Crystal, Symmetry, Theory, Result
Ti3Sn, "Pm-3m, No. 221", DFT (PBEsol), cell volume per atom 17.4 Å3/atom
spinel magnesium thioaluminate, -, diffusion Monte Carlo on cohesion (with LDA's fixed nodes), E_coh (DMC) 4.32 eV per atom